Calculated properties

| formula | space group | theory | remark | result |
|---|---|---|---|---|
| ordered AlAs₀.₅P₀.₅ | P4̄m2, No. 115 | r2SCAN + SOC | - | Seebeck coefficient at zero doping and 900 K with 1/τ(E) ∝ DOS(E) -802 uV/K |
| Ge | - | r2SCAN + SOC | The undoped crystal's own electrons and holes change the coefficient by 10 μV/K or more up to 10¹⁹ per cm³ at 600 K and up to 10¹⁹ at 900 K, and the second set's often at heavier doping and lower temperature too. Those values, of which some even have their sign reversed, hang on the gap, and on giving electrons and holes the same relaxation time. r2SCAN usually makes a gap too narrow. HSE06 gives these bands a gap of 0.69 eV | Seebeck coefficient S of the undoped material at 300 K -344 uV/K; Seebeck coefficient S of the undoped material at 600 K -207 uV/K; Seebeck coefficient S of the undoped material at 900 K -158 uV/K |